alpha-tin monosulfide, lattice parameters and atomic positions from r2SCAN+rVV10
functional: RPA
cohesive energy: 3.56 eV per atom
experiment: cohesive energy 682 kJ/mol, or 3.53 eV per atom (heats of formation)

B2 LaMg in Pm-3m
functional: r2SCAN+rVV10
cohesive energy: 3.14 eV per atom

monoclinic YCd₄O(BO₃)₃ in Cm, No. 8
functional: r²SCAN
cohesive energy: 5.30 eV per atom

alpha-germanium telluride
functional: r2SCAN+rVV10
cohesive energy: 3.33 eV per atom
experiment: cohesive energy 589 kJ/mol (heats of formation)

half-Heusler yttrium platinum antimonide
functional: r2SCAN+rVV10
cohesive energy: 5.76 eV per atom

Heusler Pd₂ZrAl in Fm3̄m, No. 225
functional: r²SCAN
cohesive energy: 5.20 eV per atom

paraelectric antimony sulfoiodide
functional: r²SCAN
cohesive energy: 2.60 eV per atom

TiMn2 in P63/mmc
functional: r²SCAN
cohesive energy: 3.85 eV per atom

marcasite-type osmium diphosphide in Pnnm, No. 58
functional: r2SCAN+rVV10
cohesive energy: 5.84 eV per atom

NbPt3 in P21/m
functional: r2SCAN+rVV10
cohesive energy: 7.01 eV per atom

Fe2P-type Pt₂Ge in P6̄2m, No. 189, at the r²SCAN equilibrium geometry
functional: RPA
cohesive energy: 5.38 eV per atom

R-phase bismuth ferrite
functional: r²SCAN
cohesive energy: 4.57 eV per atom

H3PO4 in P21/c, on the r2SCAN+rVV10 structure
functional: RPA
cohesive energy: 4.09 eV per atom
experiment: cohesive energy 3243.3 kJ/mol, or 4.2018 eV per atom (enthalpy of atomisation at 298.15 K)

monoclinic tantalum pentachloride in C2/m, No. 12
functional: r2SCAN+rVV10
cohesive energy: 4.14 eV per atom

θ-Fe4Al13 in C2/m
functional: r2SCAN+rVV10
cohesive energy: 4.24 eV per atom

malayaite (CaSnSiO₅)
functional: r2SCAN+rVV10
cohesive energy: 5.91 eV per atom

cubic BaTiO3 in Pm-3m, on the r2SCAN structure
functional: RPA
cohesive energy: 6.11 eV per atom

monoclinic osmium digermanide in C2/m, No. 12, at the r²SCAN equilibrium geometry
functional: RPA
cohesive energy: 5.54 eV per atom

spinel tin nitride in Fd3̄m, No. 227
functional: r²SCAN
cohesive energy: 4.05 eV per atom

scheelite-type BaMoO4 in I41/a, on the r2SCAN structure
functional: AFQMC
cohesive energy: 5.91 eV per atom

tetragonal CsAuBr3 perovskite in I4/mmm
functional: r²SCAN
cohesive energy: 2.65 eV per atom

demicheleite-(I) (bismuth sulfoiodide)
functional: r²SCAN
cohesive energy: 2.63 eV per atom

PbFe12O19 in P63/mmc
functional: r²SCAN
cohesive energy: 5.16 eV per atom

rock-salt titanium carbide in Fm3̄m, No. 225, at the r²SCAN equilibrium geometry
functional: RPA
cohesive energy: 6.75 eV per atom
experiment: cohesive energy 7.15 eV per atom (NaCl type)

rock-salt europium sulfide in Fm3̄m, No. 225
functional: r²SCAN
cohesive energy: 5.04 eV per atom
experiment: cohesive energy 4.44 eV per atom (298 K)

hexagonal LaOs₂ in P6₃/mmc, No. 194
functional: r²SCAN
cohesive energy: 6.74 eV per atom

orthorhombic strontium thiogallate in Fddd, No. 70
functional: r²SCAN
cohesive energy: 4.13 eV per atom

rhombohedral Bi2Se3 in R-3m
functional: r²SCAN
cohesive energy: 2.86 eV per atom
experiment: cohesive energy 2.62 eV per atom (heats of formation)

KSb5S8 in Pc
functional: r²SCAN
cohesive energy: 3.14 eV per atom

Cs2AgBiCl6 double perovskite in Fm-3m
functional: r2SCAN+rVV10
cohesive energy: 3.16 eV per atom

full-Heusler Ni₂HfSn in Fm3̄m, No. 225
functional: r²SCAN
cohesive energy: 5.21 eV per atom

CuH in P63mc
functional: r2SCAN+rVV10
cohesive energy: 3.12 eV per atom